| Formula | Symmetry | Method | Result |
|---|---|---|---|
| MgSeO₃·6H₂O | R3, rhombohedral | r2SCAN+rVV10 shifted to the HSE06 gap | n(0) 1.56; electronic part of the relative permittivity (εel) 2.45; n at 589 nm 1.58; Δn (long-wavelength limit) 0.061; optical birefringence at 589 nm 0.065; Abbe's number 56 |
| Ca₂SbBr | C2/c, monoclinic | r2SCAN+rVV10 shifted to the HSE06 gap | n(0) 2.51; electronic part of the relative permittivity (εel) 6.30; n at 589 nm 3.08; Δn (long-wavelength limit) 0.071; optical birefringence at 589 nm 0.470; direct absorption onset at α = 1 μm⁻¹ 2.04 eV |
| TlIn₅S₈ | Cm, monoclinic | r2SCAN shifted to the HSE06 gap | n(0) 2.60; electronic part of the relative permittivity (εel) 6.77; n at 589 nm 2.82; Δn (long-wavelength limit) 0.031; optical birefringence at 589 nm 0.049; direct absorption onset at α = 1 μm⁻¹ 2.74 eV |
| AlW₂MoO₈ | P2/c, monoclinic | r2SCAN+U shifted to the HSE06 gap | n(0) 2.44; electronic part of the relative permittivity (εel) 5.97; n at 589 nm 2.47; Δn (long-wavelength limit) 0.123; optical birefringence at 589 nm 0.288; direct absorption onset at α = 1 μm⁻¹ 1.62 eV |
| PbVF₇ | P1̄, triclinic | r2SCAN+rVV10 shifted to the HSE06 gap | n(0) 1.91; electronic part of the relative permittivity (εel) 3.65; n at 589 nm 1.99; Δn (long-wavelength limit) 0.026; optical birefringence at 589 nm 0.037; Abbe's number 13 |
| Mg₂Sn₃O₈ | C2/m, monoclinic | r2SCAN shifted to the HSE06 gap | n(0) 1.82; electronic part of the relative permittivity (εel) 3.31; n at 589 nm 1.85; Δn (long-wavelength limit) 0.057; optical birefringence at 589 nm 0.057; Abbe's number 40 |
| Sr₂MnSi₂O₇ melilite | - | r2SCAN+U shifted to the HSE06 gap | n(0) 1.66; electronic part of the relative permittivity (εel) 2.77; n at 589 nm 1.68; Δn (long-wavelength limit) 0.002; optical birefringence at 589 nm 0.003; Abbe's number 58 |
| Y₂CoAlO₆ | P2₁/c, monoclinic | r2SCAN+U shifted to the HSE06 gap | n(0) 2.07; electronic part of the relative permittivity (εel) 4.30; n at 589 nm 2.12; Δn (long-wavelength limit) 0.027; optical birefringence at 589 nm 0.030; Abbe's number 30 |
| Cd₂Pt₃O₈ | R3̄m, rhombohedral | r2SCAN shifted to the HSE06 gap | n(0) 2.34; electronic part of the relative permittivity (εel) 5.48; n at 589 nm 2.44; Δn (long-wavelength limit) 0.167; optical birefringence at 589 nm 0.176; Abbe's number 17 |
| Na₂Sr₃PuO₆ | C2/m, monoclinic | r2SCAN shifted to the HSE06 gap | n(0) 1.81; electronic part of the relative permittivity (εel) 3.29; n at 589 nm 1.84; Δn (long-wavelength limit) 0.057; optical birefringence at 589 nm 0.065; Abbe's number 39 |
| CaSbO₂Cl | Cmcm, orthorhombic | r2SCAN shifted to the HSE06 gap | n(0) 2.02; electronic part of the relative permittivity (εel) 4.08; n at 589 nm 2.07; Δn (long-wavelength limit) 0.107; optical birefringence at 589 nm 0.114; Abbe's number 28 |
| C₃₆H₃₀Br₂MnO₂P₂ | P1, triclinic | r2SCAN+rVV10 shifted to the HSE06 gap | n(0) 1.75; electronic part of the relative permittivity (εel) 3.06; n at 589 nm 1.79; Δn (long-wavelength limit) 0.071; optical birefringence at 589 nm 0.078; Abbe's number 27 |